Calculated properties

a-SiO2 terminated by OH at an areal density of 4.1 nm⁻², band of the bend of OH bonded to Si (mixed with the antisymmetric Si-O stretch of OH bonded to Si; the 3rd highest in wavenumber of 3 such; one mode per cell) at the reacting site before the step O-H* + (O)2Hf(C5H5)(NMe2)* → (O)3Hf(C5H5)* + HNMe2 (earlier: HfCp(NMe2)3 binds at O-H and loses NMe2 as HNMe2, then the grafted group loses NMe2 as HNMe2 to another O-H), 1.5 nm² cell | PBEsol (remark: such values missed their lab check in r2SCAN+rVV10; one small patch, and a learned potential made the glass) | harmonic normal-mode frequency 882 cm^-1